First-principles data

At the DFT-r2SCAN level, cubic FeHfTe in F-43m (temperature: 300) shows a lattice thermal conductivity along the most conductive direction at 300 K (BTE, r2SCAN) of 22.19 W m-1 K-1, a Tr(κL)/3 of the isotopically pure material at 300 K (BTE, r2SCAN functional) of 23.40 W m-1 K-1, a proportion of heat-carrying phonon scattering due to four-phonon interactions in an r2SCAN BTE calculation at 300 K of 3 %, a phonon mean free path at 50% cumulative lattice thermal conductivity at 300 K (BTE, r2SCAN) of 52.8 nm, a lattice thermal conductivity along the a axis at 300 K from the Boltzmann transport equation with r2SCAN of 22.19 W m-1 K-1 and a κL along b at 300 K (r2SCAN, phonon BTE) of 22.19 W m-1 K-1.
According to DFT-r2SCAN, orthorhombic ScSbO4 in Cmmm (temperature: 300) has a lattice thermal conductivity along the most conductive direction at 300 K (BTE, r2SCAN) of 52.66 W m-1 K-1, a 300 K lattice thermal conductivity (LTC) in the lowest-κ direction from r2SCAN Boltzmann transport calculations of 19.94 W m-1 K-1, a lattice thermal conductivity anisotropy ratio κ_max/κ_min at 300 K (BTE, r2SCAN) of 2.64, a Tr(κL)/3 of the isotopically pure material at 300 K (BTE, r2SCAN functional) of 34.51 W m-1 K-1, a mean relative phonon linewidth at 300 K (BTE, r2SCAN) of 0.9 % and a proportion of κL due to wave-like phonon tunnelling at 300 K (Boltzmann equation, r2SCAN) of 1 %.
At the DFT-r2SCAN level, CuTh2(PO4)3 in C2/c shows a lattice thermal conductivity along the most conductive direction at 300 K (BTE, r2SCAN) of 1.49 W m-1 K-1, a phonon mean free path at 50% cumulative lattice thermal conductivity at 300 K (BTE, r2SCAN) of 4.0 nm, a Tr(κL)/3 of the isotopically pure material at 300 K (BTE, r2SCAN functional) of 1.36 W m-1 K-1 and a proportion of heat-carrying phonon scattering due to four-phonon interactions in an r2SCAN BTE calculation at 300 K of 28 %.
According to r²SCAN+rVV10, Na2SrHgSb2 in Pmc21 (temperature: 300) has a lattice thermal conductivity along the most conductive direction at 300 K (BTE, r2SCAN) of 0.56 W m-1 K-1, a Tr(κL)/3 of the isotopically pure material at 300 K (BTE, r2SCAN functional) of 0.46 W m-1 K-1, a mean relative phonon linewidth at 300 K (dispersion-corrected r2SCAN) of 5.8 %, a coherence fraction κC/(κP + κC) at 300 K in vdW-corrected r2SCAN of 30 %, a proportion of heat-carrying phonon scattering due to four-phonon interactions in an r2SCAN BTE calculation at 300 K of 15 % and a phonon mean free path at 50% cumulative lattice thermal conductivity at 300 K (BTE, r2SCAN) of 9.3 nm.
At the DFT-r2SCAN level, orthorhombic RaPdO2 in Cmcm (temperature: 300) shows a lattice thermal conductivity along the most conductive direction at 300 K (BTE, r2SCAN) of 10.77 W m-1 K-1, a smallest principal value of the lattice thermal conductivity tensor at 300 K calculated with the r²SCAN functional of 3.73 W m-1 K-1, a ratio of the largest to the smallest principal lattice thermal conductivity at 300 K calculated with r2SCAN of 2.9, a Tr(κL)/3 of the isotopically pure material at 300 K (BTE, r2SCAN functional) of 6.51 W m-1 K-1, a mean relative phonon linewidth at 300 K (r2SCAN) of 2.4 % and a proportion of κL due to wave-like phonon tunnelling at 300 K (Boltzmann equation, r2SCAN) of 2 %.
According to DFT-r2SCAN, elpasolite K2LiScF6 in Fm-3m (temperature: 300) has a lattice thermal conductivity along the most conductive direction at 300 K (BTE, r2SCAN) of 1.88 W m-1 K-1, a 300 K lattice thermal conductivity (LTC) in the lowest-κ direction from r2SCAN Boltzmann transport calculations of 1.88 W m-1 K-1, a lattice thermal conductivity anisotropy ratio κ_max/κ_min at 300 K (BTE, r2SCAN) of 1.00, a Tr(κL)/3 of the isotopically pure material at 300 K (BTE, r2SCAN functional) of 1.88 W m-1 K-1, a mean relative phonon linewidth at 300 K (BTE, r2SCAN) of 7.8 % and a phonon mean free path at 50% cumulative lattice thermal conductivity at 300 K (BTE, r2SCAN) of 2.8 nm.
At the DFT-r2SCAN level, tetragonal ScTaO4 in I-4m2 (temperature: 300) shows a lattice thermal conductivity along the most conductive direction at 300 K (BTE, r2SCAN) of 16.41 W m-1 K-1, a 300 K lattice thermal conductivity (LTC) in the lowest-κ direction from r2SCAN Boltzmann transport calculations of 4.72 W m-1 K-1, a lattice thermal conductivity anisotropy ratio κ_max/κ_min at 300 K (BTE, r2SCAN) of 3.48, a Tr(κL)/3 of the isotopically pure material at 300 K (BTE, r2SCAN functional) of 12.52 W m-1 K-1, a mean relative phonon linewidth at 300 K (BTE, r2SCAN) of 1.9 % and a proportion of κL due to wave-like phonon tunnelling at 300 K (Boltzmann equation, r2SCAN) of 2 %.
According to DFT-r2SCAN, RbZnP in P63/mmc (temperature: 300) has a lattice thermal conductivity along the most conductive direction at 300 K (BTE, r2SCAN) of 5.13 W m-1 K-1, a smallest principal value of the lattice thermal conductivity tensor at 300 K calculated with the r²SCAN functional of 1.95 W m-1 K-1, a ratio of the largest to the smallest principal lattice thermal conductivity at 300 K calculated with r2SCAN of 2.6, a Tr(κL)/3 of the isotopically pure material at 300 K (BTE, r2SCAN functional) of 4.25 W m-1 K-1, a mean relative phonon linewidth at 300 K (BTE, r2SCAN) of 1.4 % and a phonon mean free path at 50% cumulative lattice thermal conductivity at 300 K (BTE, r2SCAN) of 13.6 nm.